* PtPdSi2 (space group No. 11), neutral Pd self-interstitial, -3% biaxial epitaxial strain on (010) (ordered-phase indexing), 32-atom simulation cell, elemental phases as reference: PET-OMat-S (machine-learned potential) E_form 1.98 eV
* In2AlGaO6 (space group No. 8), neutral antisite Ga on the In sublattice (site 1 of 2), pure-element reservoirs, 30-atom supercell: MACE-MPA-0 (machine-learned potential) E_form -0.35 eV
* BeO (space group P42/mnm), neutral O vacancy, 32-atom cell, Be-rich: DFT (PBEsol) E_form 1.78 eV
* InGaN2 (space group P3m1), neutral N vacancy (next to 3 Ga and 1 In), 36-atom cell, from the pure elements: DFT (PBEsol) E_form 2.64 eV
* B4 magnesia, neutral interstitial Cu, 48-atom supercell, O-rich conditions: SevenNet-l3i5 (machine-learned potential) E_form 3.47 eV
* In6PAs5 (space group No. 8), neutral antisite In on the As sublattice (site 4 of 5), pure-element reservoirs, 36-atom supercell: AM05 (remark: doubtful: it includes the strain energy of another functional's geometry) E_form 2.16 eV
* MgCdZnO3 (space group No. 156), neutral interstitial Li, pure-element reservoirs, 24-atom supercell: DFT (PBE) E_form 1.40 eV
* ordered Hf0.8Zr0.2C (space group No. 12), neutral Hf vacancy (site 2 of 2), pure-element reservoirs, 30-atom supercell: PET-OMat-S (machine-learned potential) E_form 9.04 eV
* WMo2CrN4 (space group P-3m1), neutral N vacancy (next to 3 Cr and 3 Mo), 32-atom cell, from the pure elements: DFT (PBE) E_form 1.15 eV
* ZrTi2C3 (space group No. 164), neutral C vacancy (next to 3 Ti and 3 Zr), pure-element reservoirs, 24-atom supercell: r2SCAN meta-GGA E_form 1.30 eV
* BiSb3Se6, neutral Se vacancy (site 1 of 6) in a sheet, pure-element reservoirs, 20-atom supercell: DFT-LDA E_form 1.39 eV
* Zn3SSeTe (space group No. 156), neutral Te self-interstitial, pure-element reservoirs, 36-atom supercell: PET-OMat-S (machine-learned potential) E_form 2.39 eV
* InGa5P5Sb (space group No. 156), neutral Sb self-interstitial, pure-element reservoirs, 36-atom supercell: PBEsol+D3 (remark: doubtful: it includes the strain energy of another functional's geometry) E_form 3.15 eV
* GaAlSb2 (space group P3m1), neutral Sb vacancy (next to 1 Al and 3 Ga), 36-atom cell, from the pure elements: DFT (PBEsol) (remark: doubtful) E_form 2.71 eV
* ZrWS2 (space group No. 25), neutral S vacancy (next to 4 W and 2 Zr), pure-element reservoirs, 32-atom supercell: PET-OMat-S (machine-learned potential) E_form 1.78 eV
* W2SSeTe2 (space group P3m1), neutral W vacancy (next to 3 S and 3 Te), 24-atom cell, from the pure elements: PET-OMat-S (machine-learned potential) (remark: doubtful: it includes the strain energy of another functional's geometry) E_form 2.81 eV
* Si6C5Ge (space group No. 8), neutral interstitial Cu, pure-element reservoirs, 24-atom supercell: vdW-DF-cx (remark: doubtful: it includes the strain energy of another functional's geometry) E_form 3.78 eV
* Bi2Sb2Se3Te3 (space group No. 2), neutral antisite Te on the Bi sublattice, pure-element reservoirs, 30-atom supercell: BLYP+D3(BJ) (remark: doubtful: it includes the strain energy of another functional's geometry) E_form 1.44 eV
* Si2CGe (space group R3m), neutral Si-on-Ge antisite, 28-atom cell, from the pure elements: DFT (PBEsol) (remark: doubtful: it includes the strain energy of another functional's geometry) E_form -0.28 eV
* SnGe2Si3N8 (space group Pm), neutral Si vacancy (site 1 of 3), 28-atom cell, from the pure elements: MACE-MPA-0 (machine-learned potential) E_form 7.04 eV
* α-GeTe (space group R3m), neutral Ge vacancy, under +1% of biaxial strain in the (0001) plane, 32-atom cell, Te-rich: DFT (PBEsol) E_form 0.54 eV
* bct carbon (space group No. 139), neutral C vacancy, pure-element reservoirs, 32-atom supercell: SevenNet-l3i5 (machine-learned potential) E_form 4.97 eV [observed: C (graphite, P63/mmc): vacancy formation energy = 7 eV (for C)]
* W3MoS4Te4 (space group No. 6), neutral interstitial H, pure-element reservoirs, 24-atom supercell: r2SCAN meta-GGA (remark: doubtful: it includes the strain energy of another functional's geometry) E_form 0.97 eV
* Ga5AlSb6 (space group No. 156), neutral Sb vacancy (site 4 of 6), pure-element reservoirs, 36-atom supercell: DFT (PBE) (remark: doubtful) E_form 2.57 eV
* gray tin (tin), neutral interstitial F, pure-element reservoirs, 32-atom supercell: SevenNet-0 (machine-learned potential) E_form -2.39 eV
* GaAl6PAs6 (space group No. 44), neutral Al vacancy (site 3 of 6), pure-element reservoirs, 28-atom supercell: PBEsol+D3 (remark: doubtful: it includes the strain energy of another functional's geometry) E_form 4.06 eV
* Hf2SSe2Te (space group No. 156), neutral antisite S on the Te sublattice, pure-element reservoirs, 24-atom supercell: PBE+D3(BJ) E_form -1.24 eV
* Si (silicon) (space group No. 166), neutral interstitial O, -2% biaxial (111) strain, 32-atom supercell, elemental reference states: PW91 (remark: doubtful: it includes the strain energy of another functional's geometry) E_form -2.27 eV
* Zr8CN7 (space group No. 2), neutral Zr vacancy (site 2 of 4), pure-element reservoirs, 32-atom supercell: PET-MAD-S 1.6 (machine-learned potential) E_form 3.02 eV
* CaMnCoP2 (space group No. 119), neutral Mn vacancy, pure-element reservoirs, 25-atom supercell: DFT (PBEsol) E_form 1.09 eV
* Pb2AlNbO6 (space group No. 123), neutral Pb vacancy, pure-element reservoirs, 30-atom supercell: DFT (PBEsol) E_form 4.15 eV
* Li2IrIn (space group No. 216), neutral antisite In on the Li sublattice (next to 4 Ir and 4 Li), pure-element reservoirs, 32-atom supercell: PET-OMAD-S (machine-learned potential) E_form -0.44 eV